First-principles data

O3 adsorbed on Si-CH3-terminated a-SiO2 (4.1 Si-CH3 nm⁻²), coverage 0.69 per nm², reacted: split into CH3O (with CH3 from the surface, unbound) and O2 (on C and Si), 1 O-O bond opened
functional: RPBE-D3//r2SCAN+rVV10
remark: not checked against measurements; one small patch, and a learned potential made the glass; other products may be lower
reactive adsorption energy from the gas (negative if exothermic): -4.51 eV

HfI4/Si(100)-(2×1)-Cl (one Cl bonded to each dimer atom), coverage 0.85 per nm², reacted: split into HfClI3 (with Cl from the surface, unbound) and I (on Si), 1 Hf-I bond opened
functional: rev-vdW-DF2//r2SCAN+rVV10
remark: not checked against measurements; other products may be lower
reactive adsorption energy from the gas (negative if exothermic): -0.57 eV